Simulation summary

[SevenNet-l3i5 (machine-learned potential)] Hg1 Pb6 Te8 Zn1 in P2/m: wavenumber of the lowest-lying optical phonon at the Brillouin zone centre (negative if imaginary) = -67.10 1/cm
[PET-OMat-S (machine-learned potential)] Au1 Co1 Ge2 La1 in I-4m2: wavenumber of the lowest-lying optical phonon at the Brillouin zone centre (negative if imaginary) = 65.26 1/cm
[MACE-MPA-0+D3(BJ) (machine-learned potential)] Al3 Ga1 S6 in R3: wavenumber of the lowest-lying optical phonon at the Brillouin zone centre (negative if imaginary) = 107.0 1/cm
[LDA] CdS in P63mc, on the lattice of CdSe: wavenumber of the lowest-lying optical phonon at the Brillouin zone centre (negative if imaginary) = 48.94 1/cm
[SevenNet-l3i5 (machine-learned potential)] Ag4 In6 Rb1 in P-6m2: wavenumber of the lowest-lying optical phonon at the Brillouin zone centre (negative if imaginary) = 27.29 1/cm
[PET-MAD-S 1.6 (machine-learned potential)] C3 Hf2 N1 Nb2 in R3m: wavenumber of the lowest-lying optical phonon at the Brillouin zone centre (negative if imaginary) = 89.27 1/cm
[MACE-MPA-0 (machine-learned potential)] O6 Sn1 Sr2 Zr1 in I4/m: wavenumber of the lowest-lying optical phonon at the Brillouin zone centre (negative if imaginary) = -80.51 1/cm
[MACE-MPA-0 (machine-learned potential)] Cu2 Ga1 O4 Sc1 in P-3m1: wavenumber of the lowest-lying optical phonon at the Brillouin zone centre (negative if imaginary) = 51.18 1/cm
[r²SCAN] beta-trisilicon tetranitride in P6_3/m, -2% [1-100] uniaxial strain: wavenumber of the lowest-lying optical phonon at the Brillouin zone centre (negative if imaginary) = 177.7 1/cm
[PET-OMAD-S (machine-learned potential)] Al1 Ga1 N1 P1 in R3m: wavenumber of the lowest-lying optical phonon at the Brillouin zone centre (negative if imaginary) = 116.2 1/cm
[vdW-DF-cx] 2H-tungsten(IV) selenide, +1.6% [1-100] uniaxial strain: wavenumber of the lowest-lying optical phonon at the Brillouin zone centre (negative if imaginary) = 23.42 1/cm
[SevenNet-l3i5 (machine-learned potential)] hexagonal-diamond germanium, (0001) plane strained biaxially by +1.2%: wavenumber of the lowest-lying optical phonon at the Brillouin zone centre (negative if imaginary) = 66.49 1/cm
[PBEsol] Lu2Zr2O7 pyrochlore: wavenumber of the lowest-lying optical phonon at the Brillouin zone centre (negative if imaginary) = 14.13 1/cm
[PET-MAD-S 1.6 (machine-learned potential)] Nb1 O10 Ta2 V1 in Amm2: wavenumber of the lowest-lying optical phonon at the Brillouin zone centre (negative if imaginary) = -166.7 1/cm
[PET-MAD-S 1.6 (machine-learned potential)] Al1 As1 N1 P1 in R3m: wavenumber of the lowest-lying optical phonon at the Brillouin zone centre (negative if imaginary) = -173.5 1/cm
[Stillinger-Weber (force field)] Hg7ZnSe3Te5 in R3m: wavenumber of the lowest-lying optical phonon at the Brillouin zone centre (negative if imaginary) = 14.84 1/cm